Computed values

Si(100)-(2×1), with one H on each dimer atom versus amorphous SiO2 with 4.1 OH per nm², initial uptake of bis(cyclopentadienyl)nickel with no inhibitor, precursor at 10 Pa by transition-state theory on optB88-vdW//r²SCAN+rVV10 (no better than guessing on published processes) (remark: r2SCAN+rVV10 missed its lab check on sticking probabilities; first steps on ideal surfaces, not a film's selectivity; one patch of a glass that a learned potential made; the slab has a lower form; this approach missed its lab check on selectivity) -> log₁₀[r_uptake(H-terminated Si)/r_uptake(SiO₂)] at 150 °C -2.8, log₁₀[r_uptake(H-terminated Si)/r_uptake(SiO₂)] at 250 °C -2.5, log₁₀[r_uptake(H-terminated Si)/r_uptake(SiO₂)] at 350 °C -2.2